Calculated properties

| Crystal | Symmetry | System | Functional | Remark | Classical capture barrier from the configuration-coordinate curves (electron capture at charge -1) [eV] |
|---|---|---|---|---|---|
| monoclinic HfO₂ | No. 14 | Mg dopant on a Hf site (Mg_Hf), overall spin moment 1 μB when the defect charge is -1, 0 μB when it is -2 | r²SCAN | one charge is never the lowest (negative U); such barriers missed their lab check, and real ones can be far lower | 2.00 |